First-principles data

corundum (aluminum(III) oxide), carbon-zinc pair (C_O–Zn_Al), defect charge +2, electron spin 1/2, point symmetry ~C1 / DD-PBE0 on HSE06 geometries / net spin on all the Al atoms: 0.07 electrons / net spin on all the C atoms: 0.61 electrons / net spin on all the O atoms: 0.27 electrons / net spin on all the Zn atoms: 0.05 electrons
wurtzite aluminium nitride, boron-hafnium pair (B_Al–Hf_Al), defect charge 0, electron spin 1/2, point symmetry ~C1 / r2SCAN on HSE06 geometries / net spin on all the Al atoms: 0.27 electrons / net spin on all the B atoms: 0.03 electrons / net spin on all the Hf atoms: 0.39 electrons / net spin on all the N atoms: 0.31 electrons